Simulation summary

At the PBEsol level, the V_Mo⁰ defect (site 1 of 3) in Ta4WMo5 (space group P4/mmm, tetragonal) (40-atom simulation cell) shows an electronic DOS in a window of about ±0.4 eV centered on the Fermi energy of 0.653 states/eV per atom.